DFT results

sodium calcium silver phosphide NaCa₃Ag₂P₃ [Amm2, No. 38]
functional: r2SCAN
cell volume per atom: 20.7 Å³/atom

Ga2Te3 [Cc]
functional: r2SCAN with independent particles and HSE06's gap, where absorption reaches 1 per μm
remark: by direct transitions alone, 0.37 eV above the indirect gap
threshold energy hν for an absorption coefficient of 1 per micron: 1.73 eV

La₂NSeF [P3m1, No. 156]
functional: r2SCAN
hydrostatic piezoelectric coefficient d_h: 1.0 pC/N
lowest eigenvalue of the piezoelectric strain tensor d_3jk (field along polar axis 3): -2.1 pC/N
maximum shear piezoelectric coefficient: 11.8 pC/N
highest piezoelectric coupling k² for thickness-shear vibration: 2.9 %

AlCs₂BS₄ [Fddd, No. 70]
functional: r2SCAN+rVV10
mass density: 3.21 g/cm^3
decomposition energy ΔE_d (compound minus competing phases): 48 meV per atom
cohesive energy of the solid: 4.24 eV/atom

SnSc₂C MAX phase
functional: r2SCAN
electrical resistivity of a square nanowire 8 nm wide at 300 K (r2SCAN): 34.9 μΩ cm

Au₃Cd intermetallic [I4/mmm, No. 139]
functional: r2SCAN
mass density: 16.20 g/cm^3
decomposition energy ΔE_d (compound minus competing phases): -12 meV per atom
cohesive energy of the solid: 2.97 eV/atom
density of states at the Fermi level: 0.23 per eV per atom

thorium bismuth antimonide ThBiSb [I4/mmm, No. 139]
functional: r2SCAN
net spin moment: 0.00 μ_B/atom

thorium tin arsenide ThSnAs [P4/nmm, No. 129]
functional: r2SCAN+rVV10, from the optical spectrum
Drude plasma frequency: 5.00 eV

PtAu2Al6 [I4/mmm]
functional: r2SCAN
net spin moment: 0.00 μ_B/atom

In₂TeSe₂ [Cm, No. 8]
functional: r2SCAN+rVV10
net spin moment: 0.00 μ_B/atom

TiOI2 [Imm2]
functional: r2SCAN, averaged at 300 K
direction-averaged hole mass: 0.74 m0

Sr3W2O9 [C2/c]
functional: an optimally tuned hybrid with spin-orbit coupling
calculated E_gap: 4.89 eV

lead palladium fluoride PbPdF₈ [P1̄, No. 2]
functional: r2SCAN+rVV10
calculated E_gap: 2.17 eV

NaNH2 [Amm2]
functional: r2SCAN+D3
net spin moment: 0.00 μ_B/atom

NaB₂PO₆ [P2₁, No. 4]
functional: r2SCAN
mass density: 2.73 g/cm^3
cohesive energy of the solid: 5.84 eV/atom

ilmenite-type NaNbO3 [R-3]
functional: r2SCAN
highest Γ-point phonon frequency without LO–TO splitting: 795 cm-1
wavenumber of the most intense Raman band in the 120–400 cm⁻¹ region: 286 cm-1
Raman scattering efficiency of the strongest peak in the 120–400 cm⁻¹ range: 92.7 10⁻⁹ per cm and steradian
total Raman dS/dΩ (non-LO modes, 120–400 cm⁻¹): 283.7 10⁻⁹ per cm and steradian
peak area of the strongest Raman mode in the 120–400 cm⁻¹ region normalized to the area of the entire spectrum: 10 %

yttrium telluride YTe₅ [Cmcm, No. 63]
functional: r2SCAN+rVV10
cell volume per atom: 31.5 Å³/atom

TlInS2-III [P63/mmc]
functional: r2SCAN
conduction-band density of states effective mass: 0.51 m0
lightest principal electron mass: 0.31 m0
heaviest principal electron mass: 0.33 m0
energy separation to the next conduction band at the CBM: 1.28 eV
DOS effective mass m_d* for holes: 1.12 m0
m_h* along the lightest direction: 0.16 m0

calcium gold arsenide CaAuAs [P6₃/mmc, No. 194], temperature: 300
functional: scattering in proportion to the density of states in r2SCAN with spin-orbit coupling
Seebeck coefficient α (no doping, 300 K, 1/τ ∝ DOS): 10 uV/K

1T-MoS2 [P-3m1]
functional: r2SCAN+rVV10
formation enthalpy: -0.70 eV/atom
expt.: MoS2 (molybdenite, C7, P63/mmc): formation enthalpy = -276.1 kJ/mol (298.15 K)

rubidium gold telluride RbAuTe [Pmma, No. 51]
functional: HSE06
calculated E_gap: 1.60 eV

nickel aluminum germanide NiAl₃Ge [R3̄m, No. 166]
functional: r2SCAN
cell volume per atom: 17.0 Å³/atom

GaInTeO₆ [P312, No. 149]
functional: r2SCAN
ε_elec from r2SCAN: 3.94

lithium beryllium aluminum sulfide LiBe₂AlS₄ [I4̄, No. 82]
functional: r2SCAN
mass density: 2.24 g/cm^3
decomposition energy ΔE_d (compound minus competing phases): 44 meV per atom
cohesive energy of the solid: 4.38 eV/atom

ScNb₃Ru₄ intermetallic [R3̄m, No. 166]
functional: r2SCAN
mass density: 9.54 g/cm^3
cohesive energy of the solid: 6.47 eV/atom
density of states at the Fermi level: 0.81 per eV per atom

tetragonal lead titanate [P4mm, No. 99], temperature: 300, bands: hse06, carriers: holes, doping: 19
functional: strained cells' stresses (r2SCAN)
longitudinal modulus C_L as entered in AMSET: 131 GPa

manganese scandium chromium selenide MnScCrSe₄ [P2/m, No. 10]
functional: r2SCAN
formation enthalpy: -1.18 eV/atom

MgNiO3 [R-3]
functional: r2SCAN
low-frequency dielectric constant: 11.3

barium strontium indium oxide Ba₂SrIn₂O₆ [I4/mmm, No. 139]
functional: r2SCAN
ε_elec from r2SCAN: 4.15

SrZnSi [P63/mmc]
functional: PBEsol
minimum plasma frequency over all directions: 1.10 eV
plasma frequency maximized over polarization directions: 2.53 eV
rms group velocity of electrons at the Fermi energy: 4.18 10⁵ m/s
ρ × λ: 49.4 10⁻¹⁶ Ω m²
ρλ figure of merit along the optimum axis: 37.7 10⁻¹⁶ Ω m²
resistivity–mean free path product along the least favorable axis: 130.6 10⁻¹⁶ Ω m²

rubidium platinum selenide RbPt₂Se₃ [R3̄m, No. 166]
functional: GW (G₀W₀@r2SCAN)
calculated E_gap: 1.75 eV

magnesium beryllium phosphide Mg₂BeP₂ [P3m1, No. 156]
functional: r2SCAN
mass density: 2.23 g/cm^3
decomposition energy ΔE_d (compound minus competing phases): 97 meV per atom
cohesive energy of the solid: 3.40 eV/atom